First-principles data

unsupported 8-cation-layer ZrO2 (112) slab cleaved from the tetragonal P42/nmc phase, indices for (a, b, c) = (3.6, 3.6, 5.2) Å, 1 NH3(ads) per 37 Å² on each side by r2SCAN+rVV10 (remark: not checked against measurements; the bare film is only metastable; it may have no barrier to the lower form; sensitive to the arrangement of H; only metastable) -> change in ionization potential relative to the bare film (from the bulk VBM, averaged over both surfaces) 0.25 eV
interstitially incorporated O2 molecule in amorphous gallium-zinc oxide (Ga:Zn molar ratio of 1:5) by HISS (remark: a learned potential made the glass; not checked against measurements; it may sooner change its charge at most sites; a lower hop is often missed; one hop doesn't show how mobile it is) -> scatter (one standard deviation) among sites beside voids of the barrier for the easiest single jump of O2 to another position in charge state 0 0.54 eV
monoclinic HfO2 (space group P21/c), Sr on Hf's site next to Ta on Hf's site, charge -1, atom: O with 1 Ta at 1.94 Å, 1 Hf at 1.99 Å and 1 Sr at 2.28 Å, 1.9 Å from the defect by HSE06 ΔSCF on r2SCAN geometries (remark: such values missed their lab check) -> oxygen 1s core-electron binding energy minus its value at the same site in the defect-free lattice -0.25 eV, ΔEB(O 1s) relative to the perfect-crystal O site average -0.51 eV
AlHI2* → AlHI* + I* step on the (101) face of Al/Cu-terminated θ-CuAl2 by rev-vdW-DF2 -> TS Al···I distance (bond cleavage) 3.08 Å, transition-state imaginary-mode wavenumber with immobile slab atoms, sign dropped 23 1/cm, net Bader charge of the adsorbate at the transition state -0.22 e, ZPE(TS) − ZPE(reactant state) -0.01 eV
amorphous In-Ga-Zn-O (In:Ga:Zn = 2:3:1), O atom (bonded to 2 Ga and 1 Zn; to 2 Ga without the defect; 2.88 Å from the defect) at an O vacancy holding one H (charge -1; as H on metal; the missing O was bonded to 1 In, 2 Ga and 1 Zn; nearest metals Ga at 1.6 Å, Ga at 1.8 Å, Zn at 2.5 Å, In at 2.8 Å and Ga at 3.3 Å) by r²SCAN (remark: such values missed their lab check; a learned potential made the glass; metals trap two of the electrons, and in HSE06 such forms are almost never as stable as charge +1) -> oxygen-17 quadrupolar coupling C_Q -2.77 MHz, quadrupolar asymmetry parameter ηQ 0.49
bare RuAl(110) slab, recoil ejection of Ru from the surface, kick along the outward normal to the Ru atom, which has 4 Ru-Ru and 6 Ru-Al bonds to the surface and is outermost, 1.00 nm² cell at 0 K by r²SCAN (remark: not checked against measurements) -> energy required to fully detach neutral Ru without re-optimisation of any atomic positions 7.27 eV
MgZn3Se4 (space group No. 215), Ru_Mg defect, ordered phase of the alloy by DD-RSH-CAM (remark: less sure for a partly filled d or f shell; a charge may not be stable) -> (+/2+) level relative to the valence band maximum 0.69 eV, (+/2+) level's depth below the conduction band minimum 2.68 eV, (0/+) level relative to the valence band maximum 0.81 eV, (0/+) level's depth below the conduction band minimum 2.56 eV
P21/c monoclinic phase of HfO2 with La dopants on 6.25% of cation sites and P co-dopants on 6.25%, σ = 0, single SQS configuration, Hf28La2P2O64 by r2SCAN+rVV10 -> ECN of La 6.1, mean bond length at La sites 2.359 Å, ECN of Hf 6.4, mean bond length at Hf sites 2.118 Å, ECN of P 4.0, mean bond length at P sites 1.552 Å
nitrogen vacancy near the interface of (0001)-oriented GaN with Al2SiO5, GaN side of interface 2, the N-face (000-1) of GaN facing Al2SiO5, 6.1 Å in, 4 Ga neighbours by r²SCAN (remark: one site in one model; not converged with the cell's size; an unsure charge correction; the same calculation in HSE06 missed its lab check) -> effective Hubbard correlation energy U of the defect at charge +2 -0.19 eV
non-crystalline Al2O3 layer over a non-crystalline InGa3Zn2O8 underlayer, Ga atom (bonded to 5 O at 1.86 to 2.04 Å; 2.8 Å from the defect's centre; 1.0 Å into the amorphous InGa3Zn2O8 from the interface) at interstitial O (charge 0; 0.9 Å into the amorphous InGa3Zn2O8 from the interface) in a stack by PBEsol ΔSCF on HSE06 geometries (remark: atoms' shifts narrowly missed their lab check; one small model of the interface) -> EB(Ga 2p, with defect) − EB(Ga 2p, same atom without defect) 0.14 eV, Ga 2p initial-state shift referenced to the same atom without the defect 0.17 eV, final-state component of the Ga 2p CLS vs. the same atom in the defect-free cell -0.03 eV
gas-phase dissociative ionization e⁻ + Si(NMe2)2(OMe) → Si(NMe2)(OMe) + NMe2⁺ (rearranged) + 2 e⁻ by PBE0-D3(BJ)//ωB97X-D3(BJ) (remark: not checked against measurements) -> thermodynamic threshold energy at 0 K 7.80 eV
Mo(110)/wz-Al0.67Sc0.33N(0001)/Mo(110) heterostructure under short-circuit conditions, 8 cation planes thick, ordered alloy with zigzag chains of the rarer cation, bcc Mo strained to fit the film, abrupt single-domain model, with 1 N removed and 1 O added for each outermost cation at its top interface by RPBE on r2SCAN+rVV10 geometries (remark: not checked against measurements) -> shift in the average of the top and bottom electron barriers on switching the polarization from down to up -0.34 eV, up-polarity energy with respect to down polarity -0.70 J m-2
single Ta adatom at a close-packed step of Ni(100) by r2SCAN+rVV10 (remark: the adatom is metastable, as it's lower once it enters or rearranges the surface) -> total-energy difference, adatom at the base of the step minus adatom on the terrace -0.564 eV
alpha-quartz SiO2 (space group P3221), Zr on Si's site next to interstitial O, charge -1, spin 1/2, about C1 symmetry, nucleus: Si with 5 O at 1.66 to 1.79 Å, 1.79 Å from the atom with the most spin by PBEsol on HSE06 geometries -> net spin within the atom's Voronoi cell -0.008 electrons
cassiterite (tin(IV) oxide), Bi_Sn defect, total magnetic moment 0 μB for q = +1 and 1 μB for q = 0 by DD-r2SCAN (remark: from an extrapolated curve; such barriers missed their lab check, and real ones can be far lower) -> classical electron trapping barrier from configuration-coordinate potential energy curves, defect charge +1 before capture 0.00 eV, electron capture barrier from Marcus theory (initial charge state +1) 0.00 eV, Eb (Marcus), hole capture, q = 0 0.88 eV
model 3 of an O vacancy near the interface of SiO2 on polar 4H-SiC faces, 0.8 Å into the amorphous SiO2 from interface 1, the Si face (0001) of 4H-SiC against SiO2 by HISS (remark: one site in one model; one charge is only metastable; the same calculation in HSE06 missed its lab check) -> thermodynamic transition level ε(+1/0) relative to the 4H-SiC valence band maximum -0.85 eV
interstitial H near the interfaces of the ZrO2/SiO2 stack on Si(001), 1.0 Å into the amorphous ZrO2 from interface 3, the second interface of SiO2 with ZrO2, bonded to 1 O at charge +1, bonded to 2 Zr at charge -1, Fermi level at the VBM of Si, against H2 molecules by HISS (remark: one site in one model; the H stays a proton, with its electrons on the stack's own atoms; not checked against measurements) -> formation energy of the 0 charge state 1.70 eV
the reaction Ti(CH3CH(CH3)O)2* → Ti(CH3CH(CH3)O)(CH3C(CH3)O)* + H* on Si/Ti-terminated C54-TiSi2(131) (axes a < b < c) by harmonic transition-state theory on r2SCAN+rVV10//rev-vdW-DF2 (remark: the same calculation in rev-vdW-DF2 missed its lab check on barriers; the barrier may be too low, as DFT didn't follow the whole path) -> log10(kf/s⁻¹) at 200 °C 3.7, log10(kf/s⁻¹) at 300 °C 5.2, log10(kf/s⁻¹) at 400 °C 6.3, log10 of the backward rate constant in site⁻¹ s⁻¹ at 300 °C and unit coverages 8.3
an Al vacancy near the interface of SiO2 on the polar faces of Al0.25Ga0.75N, 5.8 Å into the Al0.25Ga0.75N from interface 1, the metal face, (0001), of Al0.25Ga0.75N against SiO2, at a site bonded to 4 N, Fermi level at the VBM of Al0.25Ga0.75N, against fcc Al by HISS (remark: one site in one model; not converged with the cell's size; a hybrid's energy for a metal is a doubtful reference; not checked against measurements) -> formation energy of the -2 charge state 14.17 eV
interstitial H near the interface of GeO2 on Ge(110), 7.7 Å into the Ge from interface 1, bonded to 2 Ge at charge +1, bonded to 1 Ge at charge -1, Fermi level at the VBM of Ge, against H2 molecules by r²SCAN (remark: one site in one model; not checked against measurements) -> formation energy of the +1 charge state 1.37 eV, formation energy of the 0 charge state 1.80 eV
gaseous Ru(CO)(tBu-dad), name: carbonyl(1,4-di-tert-butyl-1,4-diazabutadiene)ruthenium by binary-encounter-Bethe (BEB) theory on G0W0 levels//ωB97X-D3(BJ) (remark: not checked against measurements; a ground state's spin is unsure) -> peak total electron-impact ionisation cross-section 44.4 Å², electron energy at the peak of the ionisation cross section 73 eV
(111)-oriented aluminum with 1.2 × 10¹⁴ fluorine atoms/cm² added to its bare surface, recoil ejection of F from the surface, outermost F coordinated to 1 Al of the surface, kicked straight out along the normal, lateral cell area 0.83 nm², 0 K by RPBE on r2SCAN geometries (remark: the same calculation in r2SCAN missed its lab check on differences between elements' cohesive energies) -> energy required to fully detach neutral F without re-optimisation of any atomic positions 5.02 eV
Ga3AlP4 (space group P-43m), Nb on Ga's site, an ordered alloy, with the pure elements as reservoirs by rev-vdW-DF2 with HSE06 band edges (remark: not checked against measurements) -> defect formation energy E^f for a mid-gap Fermi level 2.01 eV, stable charge state q at midgap EF 0.00 e
cyclo[C(CH3)CH2CH2CH2CH2] species on the Al-terminated (110) face of D0₂₃-ZrAl3 by rev-vdW-DF2 (remark: this method missed its lab check) -> ΔEf [CH4(g)/H2(g) reference] 4.02 eV